Simulation summary

the aqueous reaction HF + GeH(OH)(SiH3)2 → GeHF(OH)(SiH3) + SiH4, undissociated molecules at 1 mol/L in pure water, no explicit solvent by LC-ωPBE-D3(BJ)/SMD//B3LYP-D4 (remark: checked against only a few measurements; the continuum hydrates HF too weakly) => G(products) − G(reactants) at 25 °C -57.2 kJ/mol
reaction H<sub>2</sub>O<sub>2</sub> + Ge(OH)<sub>3</sub>(SnH<sub>3</sub>) → H<sub>2</sub>O + Ge(OH)<sub>3</sub>(OSnH<sub>3</sub>) in aqueous solution, 1 mol dm⁻³ in pure water, undissociated forms, no explicit solvent by DLPNO-CCSD(T)/CBS//B3LYP-D4 plus ωB97M-V/SMD solvation (remark: checked against only a few measurements) => G(products) − G(reactants) at 25 °C -367.2 kJ/mol
the aqueous reaction HCl + Ga(OH)2(PH2)(H2O) → PH3 + GaCl(OH)2(H2O), undissociated molecules at 1 mol/L in pure water, no explicit solvent by ωB97M-V/C-PCM//B3LYP-D4 (remark: checked against only a few measurements) => G(products) − G(reactants) at 25 °C -82.6 kJ/mol
the aqueous reaction H2O2 + Hf(OH)3(OHf(OH)3) → Hf(OH)3(OOH) + Hf(OH)4, undissociated molecules at 1 mol/L in pure water, no explicit solvent by ωB97M-V/C-PCM//B3LYP-D4 (remark: checked against only a few measurements) => G(products) − G(reactants) at 25 °C -2.2 kJ/mol
reaction CH<sub>3</sub>C(O)OOH + SiH(OH)(GeH<sub>3</sub>)<sub>2</sub> → CH<sub>3</sub>COOH + Si(OH)<sub>2</sub>(GeH<sub>3</sub>)<sub>2</sub> in aqueous solution, 1 mol dm⁻³ in pure water, undissociated forms, no explicit solvent by ωB97M-V/SMD//B3LYP-D4 (remark: checked against only a few measurements) => G(products) − G(reactants) at 25 °C -437.0 kJ/mol, Δ<sub>r</sub>E (electronic) -444.4 kJ/mol
the aqueous reaction HCl + Ge(OH)3(NHGe(OH)3) → Ge(OH)3(NH2) + GeCl(OH)3, undissociated molecules at 1 mol/L in pure water, no explicit solvent by ωB97M-V/SMD//B3LYP-D4 (remark: checked against only a few measurements) => G(products) − G(reactants) at 25 °C -48.9 kJ/mol, Δ<sub>r</sub>E (electronic) -40.7 kJ/mol
reaction H<sub>2</sub>O + SiH(OH)(GeH<sub>3</sub>)<sub>2</sub> → SiH(OH)<sub>2</sub>(GeH<sub>3</sub>) + GeH<sub>4</sub> in aqueous solution, 1 mol dm⁻³ in pure water, undissociated forms, no explicit solvent by LC-ωPBE-D3(BJ)/SMD//B3LYP-D4 (remark: checked against only a few measurements) => G(products) − G(reactants) at 25 °C -86.8 kJ/mol
reaction HCl + In(OH)<sub>2</sub>(PH<sub>2</sub>)(H<sub>2</sub>O) → PH<sub>3</sub> + InCl(OH)<sub>2</sub>(H<sub>2</sub>O) in aqueous solution, 1 mol dm⁻³ in pure water, undissociated forms, no explicit solvent by r2SCAN-D4/SMD//B3LYP-D4 (remark: checked against only a few measurements) => G(products) − G(reactants) at 25 °C -64.4 kJ/mol
reaction H<sub>2</sub>O + SiF<sub>3</sub>(OS(O)<sub>2</sub>(OH)) → H<sub>2</sub>SO<sub>4</sub> + SiF<sub>3</sub>(OH) in aqueous solution, 1 mol dm⁻³ in pure water, undissociated forms, no explicit solvent by ωB97M-V/C-PCM//B3LYP-D4 (remark: checked against only a few measurements) => G(products) − G(reactants) at 25 °C -48.1 kJ/mol
formation of CH<sub>3</sub>(NHCH<sub>3</sub>) and SiF(OH)<sub>3</sub> from Si(OH)<sub>3</sub>(N(CH<sub>3</sub>)<sub>2</sub>) and HF in aqueous solution, 1 mol dm⁻³ in pure water, undissociated forms, no explicit solvent by PBE0-D3(BJ)/SMD//B3LYP-D4 (remark: checked against only a few measurements; the continuum hydrates HF too weakly) => G(products) − G(reactants) at 25 °C -93.7 kJ/mol
reaction HF + SiH(OH)<sub>2</sub>(SiH<sub>3</sub>) → SiF(OH)<sub>2</sub>(SiH<sub>3</sub>) + H<sub>2</sub> in aqueous solution, 1 mol dm⁻³ in pure water, undissociated forms, no explicit solvent by DLPNO-CCSD(T)/CBS//B3LYP-D4 plus ωB97M-V/SMD solvation (remark: checked against only a few measurements; the continuum hydrates HF too weakly) => G(products) − G(reactants) at 25 °C -125.4 kJ/mol
the aqueous reaction HF + H4O7Si4 (SMILES O[Si]12O[SiH]3O[SiH](O[SiH](O3)O1)O2) → H3FO6Si4 (SMILES F[Si]12O[SiH]3O[SiH](O[SiH](O3)O1)O2) + H2O, undissociated molecules at 1 mol/L in pure water, no explicit solvent by LC-ωPBE-D3(BJ)/SMD//B3LYP-D4 (remark: checked against only a few measurements; the continuum hydrates HF too weakly) => G(products) − G(reactants) at 25 °C -15.6 kJ/mol
reaction Br<sub>2</sub> + In(OH)<sub>2</sub>(SbH<sub>2</sub>)(H<sub>2</sub>O) → SbH<sub>2</sub>Br + InBr(OH)<sub>2</sub>(H<sub>2</sub>O) in aqueous solution, 1 mol dm⁻³ in pure water, undissociated forms, no explicit solvent by LC-ωPBE-D3(BJ)/SMD//B3LYP-D4 (remark: checked against only a few measurements) => G(products) − G(reactants) at 25 °C -242.6 kJ/mol
the aqueous reaction CH3C(O)OOH + Si(GeH3)(SiH3)2(SiH2OH) → CH3COOH + Si(GeH3)(SiH3)2(OSiH2OH), undissociated molecules at 1 mol/L in pure water, no explicit solvent by PBE0-D3(BJ)/SMD//B3LYP-D4 (remark: checked against only a few measurements) => G(products) − G(reactants) at 25 °C -472.5 kJ/mol
reaction SiH<sub>3</sub>F + H<sub>2</sub>O → SiH<sub>2</sub>F(OH) + H<sub>2</sub> in aqueous solution, 1 mol dm⁻³ in pure water, undissociated forms, no explicit solvent by DLPNO-CCSD(T)/CBS//B3LYP-D4 plus ωB97M-V/SMD solvation (remark: checked against only a few measurements) => G(products) − G(reactants) at 25 °C -84.7 kJ/mol
the aqueous reaction HCl + Si(NH2)(NHSiH3)3 → NH3 + SiCl(NHSiH3)3, undissociated molecules at 1 mol/L in pure water, no explicit solvent by DLPNO-CCSD(T)/CBS//B3LYP-D4 plus ωB97M-V/SMD solvation (remark: checked against only a few measurements) => G(products) − G(reactants) at 25 °C -49.0 kJ/mol
the aqueous reaction H2O2 + In(OH)2(OGa(OH)2(H2O))(H2O) → In(OH)2(OOH)(H2O) + Ga(OH)3(H2O), undissociated molecules at 1 mol/L in pure water, no explicit solvent by DLPNO-CCSD(T)/CBS//B3LYP-D4 plus ωB97M-V/SMD solvation (remark: checked against only a few measurements) => G(products) − G(reactants) at 25 °C 44.5 kJ/mol
the aqueous reaction HF + SiH3(GeH3) → SiH3F + GeH4, undissociated molecules at 1 mol/L in pure water, no explicit solvent by ωB97M-V/C-PCM//B3LYP-D4 (remark: checked against only a few measurements) => G(products) − G(reactants) at 25 °C -101.6 kJ/mol
aqueous reaction H2O + H14Si9 (SMILES [SiH2]1[SiH]2[SiH2][SiH]3[SiH2][SiH]1[SiH2][SiH]3[SiH2]2) → H14OSi9 (SMILES O[Si]12[SiH2][SiH]3[SiH2][SiH]([SiH2][SiH]1[SiH2]3)[SiH2]2) + H2, 1 mol dm⁻³ in pure water, undissociated forms, no explicit solvent by PBE0-D3(BJ)/SMD//B3LYP-D4 (remark: checked against only a few measurements) => G(products) − G(reactants) at 25 °C -30.8 kJ/mol
the aqueous reaction NH3 + Ge(OH)3(OGe(OH)3) → Ge(OH)3(NH2) + Ge(OH)4, undissociated molecules at 1 mol/L in pure water, no explicit solvent by ωB97M-V/SMD//B3LYP-D4 (remark: checked against only a few measurements) => G(products) − G(reactants) at 25 °C 14.9 kJ/mol, Δ<sub>r</sub>E (electronic) 25.5 kJ/mol
the aqueous reaction H2O2 + GaCl2(NH2)(H2O) → GaCl2(ONH2)(H2O) + H2O, undissociated molecules at 1 mol/L in pure water, no explicit solvent by PBE0-D3(BJ)/SMD//B3LYP-D4 (remark: checked against only a few measurements) => G(products) − G(reactants) at 25 °C -77.1 kJ/mol
reaction HF + SiCl(SiH<sub>3</sub>)<sub>3</sub> → HCl + SiF(SiH<sub>3</sub>)<sub>3</sub> in aqueous solution, 1 mol dm⁻³ in pure water, undissociated forms, no explicit solvent by ωB97M-V/SMD//B3LYP-D4 (remark: checked against only a few measurements; the continuum hydrates HF too weakly) => G(products) − G(reactants) at 25 °C -9.4 kJ/mol, Δ<sub>r</sub>E (electronic) -3.2 kJ/mol
aqueous [Si(OH)<sub>3</sub>(BH<sub>3</sub>)]⁻ → [Si(OH)<sub>3</sub>(OBH<sub>3</sub>)]⁻ conversion by CH<sub>3</sub>C(O)OOH with release of CH<sub>3</sub>COOH, 1 mol dm⁻³ in pure water, undissociated forms, no explicit solvent by ωB97M-V/SMD//B3LYP-D4 (remark: checked against only a few measurements) => G(products) − G(reactants) at 25 °C -488.2 kJ/mol, Δ<sub>r</sub>E (electronic) -498.7 kJ/mol
reaction Si(CH<sub>3</sub>)(OSiH<sub>3</sub>)<sub>3</sub> + H<sub>2</sub>O<sub>2</sub> → Si(OCH<sub>3</sub>)(OSiH<sub>3</sub>)<sub>3</sub> + H<sub>2</sub>O in aqueous solution, 1 mol dm⁻³ in pure water, undissociated forms, no explicit solvent by r2SCAN-D4/SMD//B3LYP-D4 (remark: checked against only a few measurements) => G(products) − G(reactants) at 25 °C -318.9 kJ/mol